Calculated properties

| Formula | System | Functional | QE at 248 nm [%] | Bandwidth-efficiency product (BEP) [GHz] |
|---|---|---|---|---|
| CaGeO3 wollastonite | wavelength: 248, thickness: 2000, diameter: 50, bias: 3, gap: HSE06, bands: semilocal | a photodiode's simulation (drift-diffusion, with HSE06's gap and AMSET on r2SCAN's bands) | 0.00 | 0.00 |